{"compound": "GaAlAs₂", "space_group": "P3m1", "system": "ε_biax = +3% in the (0001) plane", "method": "DFT (PBEsol)", "volume [Å³ per atom]": 24}
{"compound": "ScInO₃", "space_group": "R32", "system": "(0001) biaxial strain, ε∥ = +2%, ε⊥ = 0", "method": "PBE0", "calculated band gap [eV]": 4.9}
{"compound": "MgZn₄S₃Se₂", "space_group": "R3m", "method": "PET-MAD-S 1.6+D3(BJ) (machine-learned potential)", "volume [Å³ per atom]": 21}
{"compound": "Na₂NiTiO₄", "space_group": "P2/m", "system": "ε_biax = +0.75% in the (100) plane", "method": "DFT (PBE)", "remark": "doubtful", "hole mass (harmonic mean over directions) [m_e]": 1.343}
{"compound": "Li₅F₃Cl₂", "space_group": "R3̄m", "system": "at 1.5 gigapascals", "method": "DFT (PBEsol)", "volume [Å³ per atom]": 11}
{"compound": "B1 CeC", "method": "DFT-LDA", "density of states within about 0.2 eV of the Fermi level [states/eV per atom]": 0.833, "mean Fermi velocity [10⁵ m/s]": 3.119}
{"compound": "TiFeTe₄", "space_group": "P2/m", "system": "(100) biaxial strain, ε∥ = -3%, ε⊥ = 0", "method": "rVV10", "calculated band gap [eV]": 0.0}
{"compound": "CuAu-ordered Ga₂PAs", "space_group": "P4̄m2", "method": "DFT (PBE)", "elastic Debye temperature [K]": 371.2}